Simulation summary

Task: estimate the r2SCAN result for tetragonal Li2SrSiO4 (I-42m, No. 121).
Answer: volume 11 Å³/atom